Computed values

DFT (PBEsol) run on ScCoTe(110) (F4̄3m), 4.3 Å slab (remark: doubtful: it includes the strain energy of another functional's geometry) finished: surface energy σ = 1.32 J/m2